Computed values

GGA-PBEsol run on HfTa2C3(110) surface (#139), 6.7 Å thick film finished: electronic density of states near the Fermi level (within about 0.2 eV) = 0.217 states/eV per atom
GGA-PBEsol run on CdZn3S3Se (R3m), Bi substituting for Cd, 1 in 4 finished: unit cell dimension a = 7.925 Å, lattice parameter c = 9.582 Å, average distance from the impurity site to the 4 nearest atoms = 2.771 Å, ΔV/V (per-atom volumes) = 1.903 %
PBE+D3 run on CuAl2S4, neutral aluminum vacancy (V_Al) (4-fold site) in a sheet, 28-atom host supercell (remark: doubtful) finished: work function φ = 6.30 eV
r2SCAN meta-GGA run on ThOSe (P4/nmm), (100) surface, 10.0 Å film finished: electron affinity = 2.67 eV
SevenNet-l3i5 (machine-learned potential) run on InGaMgO4 (R3m), neutral O vacancy (next to 3 In and 1 Mg), 28-atom cell, from the pure elements finished: energy of formation = 4.96 eV
GGA-PBE run on LaNiSi (#109), neutral silicon-on-nickel antisite defect (Si_Ni), 30-atom host supercell finished: mean outward relaxation of the nearest neighbours around the defect = 0.045 Å, maximum host-atom displacement = 0.070 Å
GGA-PBE run on PtNiSi2(100) surface (#31), 5.2 Å thick film finished: work function φ = 4.68 eV
DFT-LDA run on Sr2HfSnO6 (#12), neutral strontium vacancy (V_Sr), 30-atom host supercell finished: cell spin magnetic moment = 1.928 Bohr magnetons, maximum atom-resolved spin moment = 0.157 Bohr magnetons